First-principles data

We ran r2SCAN+D4 on orthorhombic GeOS (Pmc2_1, No. 26) and found that its volume is 21.2 Å³ per atom.

When orthorhombic AgP3H6 (I2_12_12_1, No. 24) is calculated with r2SCAN, the net moment is 0.00 μB per atom.

We ran r2SCAN on tetragonal Cs2PtAs4 (P4_2/mmc, No. 131) and found that its volume is 34.7 Å³ per atom.

We ran r2SCAN+D4 on demicheleite-(I) (BiSI) (Pnma) and found that its density is 6.48 g/cm³ and its energy above competing phases is -15 meV/atom. Experimentally, it has a density of 6.6 g/cm³ (paraelectric phase I).